DFT results

[r2SCAN] CuAu-type In₀.₅Ga₀.₅As, vacancy on the As sublattice, In and Ga in alternate (001) planes (the real alloy is mostly random), charge +1, atom: As with 2 Ga at 2.41 to 2.50 Å and 2 In at 2.64 to 2.67 Å, 4.0 Å from the defect (remark: the vacancy's electrons may be shared out unevenly): ground-state partial charge on arsenic from Bader analysis = -0.68 e, change in As Bader charge relative to the perfect crystal = 0.01 e
[PBEsol ΔSCF on r2SCAN+rVV10 geometries] GaAs(100)-(2×2), ending in As-S pairs (remark: its lab check passed, but had no case like this; its calibration, in a metal, may not carry over): Ga 2p3/2 core-electron binding energy (CEBE) in the slab interior at ~6 Å depth, referred to vacuum and anchored to one measured line = 1121.87 eV, As 3d5/2 core-electron binding energy (CEBE) in the slab interior at ~6 Å depth, referred to vacuum and anchored to one measured line = 46.09 eV
[r2SCAN+rVV10] adsorbed HfI₄ on the O-terminated TiN(111) surface, where O fully occupies the next N layer and every third O carries one H, molecularly adsorbed at 1.08 per nm² (remark: an idealized termination): shortest bond from adsorbate Hf to surface O = 2.02 Å, shortest hydrogen bond donated by surface O-H groups, H···I distance = 2.29 Å, maximum adsorption-induced Hf–I bond length change = 0.167 Å
[B2GP-PLYP-D3(BJ)//ωB97X-D3(BJ)] dissociation of an isolated SeO₂Cl₂ molecule into SeO₂Cl and Cl⁻ upon capture of a free electron (remark: not checked against measurements): thermodynamic threshold energy at 0 K = -1.57 eV
[ωB97M-V//ωB97X-D3(BJ)] the gas-phase reaction HfCp2Cl2 + HOSiH2OSiH2OH → Hf(OSiH2OSiH2OH)Cp2Cl + HCl, path: proton relay through the neighboring OH; second reactant: a molecular model of a pair of neighbouring silanols; surface modeled: silica: Eckart tunneling correction factor for the highest transition state at 100 °C = 1.2, Eckart tunneling correction factor for the highest transition state at 200 °C = 1.1, Eckart tunneling correction factor for the highest transition state at 300 °C = 1.1, Eckart tunneling correction factor for the highest transition state at 400 °C = 1.1
[HSE06 on r2SCAN+rVV10 geometries] polar o-HfO₂ with 3.12% of the cations replaced by Ba and 1.56% of the O sites left vacant as compensation, ε = 0% (biaxial), (001) film, Hf₃₁BaO₆₃ SQS supercell, uniform P reversal along the tetragonal-mediated path (remark: the tetragonal structure is distorted): calculated bandgap (at the transition state) = 6.0 eV
[PBEsol on HSE06 geometries] monoclinic HfO₂ (P2₁/c, monoclinic), Si on the Hf site, charge +1, spin 1/2, about C1 symmetry, nucleus: Si with 5 O at 1.71 to 1.88 Å, part of the defect, 2.76 Å from the atom with the most spin (remark: the isotropic part lacks core polarization): ²⁹Si a_iso = 14.1 MHz, b(²⁹Si) (A∥ = a + 2b) = -0.47 MHz
[a collision-limit estimate on CCSD(T)//PBE0-D3(BJ)] gas-phase reaction TiMe(OMe)3 → TiMe(OMe)2 + OMe (remark: not checked against measurements): upper-limit estimate of log10(k∞ / s⁻¹) at T = 200 °C = -27.8, upper-limit estimate of log10(k∞ / s⁻¹) at T = 300 °C = -19.4, upper-limit estimate of log10(k∞ / s⁻¹) at T = 400 °C = -13.5
[r2SCAN ΔSCF on r2SCAN+rVV10 geometries] bare Mo(110) slab, surface Mo atom (bonded to 10 Mo, and to C of the adsorbate; level with the adsorbate-free surface's top heavy atom) beside the adsorbed product of the step C5H5* → C5H4* + H* (earlier: Cp is adsorbed alone), surface coverage 0.89 nm⁻² (remark: its lab check passed, but had no case like this; the product may have lower forms): Mo 3d5/2 BE (vs. EF, one-point calibration to experiment) = 227.66 eV, Mo 3d5/2 binding energy shift relative to the substrate peak = -0.24 eV, Mo 3d5/2 XPS shift due to initial-state effects, measured from the substrate's own peak = -0.10 eV, final-state relaxation term in BE(Mo 3d5/2) − BE(substrate Mo 3d5/2) = -0.14 eV
[HSE06 on r2SCAN geometries] amorphous In-Zn mixed oxide with a molar In-to-Zn ratio of 2:1, O atom (bonded to 2 In and 2 Zn; 2.79 Å from the defect) at an O vacancy holding two H (charge +2; as one H on metal and a hydroxyl; the missing O was bonded to 2 In and 2 Zn; nearest metals In at 2.0 Å, Zn at 2.1 Å, In at 2.7 Å, Zn at 3.3 Å and Zn at 3.4 Å) (remark: such values missed their lab check; a learned potential made the glass): C_Q (e²qQ/h) of ¹⁷O = -2.05 MHz
[r2SCAN+rVV10] gaseous silane (SiH4), Si atom (bonded to 4 H), isolated gas-phase molecule: bond distance R(Si–H) = 1.48 Å
[r2SCAN ΔSCF on r2SCAN+rVV10 geometries] TaN(100) (cubic, clean, distorted), F atom (bonded to Ta of the surface; one of 2 alike) of reacted F2 (split into 2 × F (on Ta)), surface coverage 0.65 nm⁻² (remark: not checked against measurements; the thin slab distorts; the surface is metastable, as it has a lower form; the slab is probably too thin, so it may be 0.4 eV off; other products may be lower): F 1s core-level shift (CLS) in binding energy from F bonded to F in the free F₂ molecule, after addition of the adsorbate-free work function = -9.25 eV, fluorine 1s binding energy shift excluding final-state relaxation (measured from F bonded to one neighbouring F in F₂ vapour, aligned to the vacuum level by adding the adsorbate-free work function) = -4.97 eV, ΔBE_final-state(F 1s) relative to F bonded to F in F₂(g) after adding Φ of the adsorbate-free surface = -4.28 eV